Calculated properties

Compound	Space group	Functional	Remark	Result
LaCo	#194	DFT (r2SCAN)	-	maximum on-site magnetic moment 1.39 μB; magnetisation μ0M 0.00 T; absolute value of the spin polarization at EF 0.0 %; FM stabilisation energy against the most favourable competing order -68 meV per magnetic atom
BaFe(SO4)2	#148	r²SCAN+U	the magnetic order is undecided	maximum on-site magnetic moment 3.53 μB; magnetisation μ0M 0.30 T; FM stabilisation energy against the most favourable competing order 0.0 meV per magnetic atom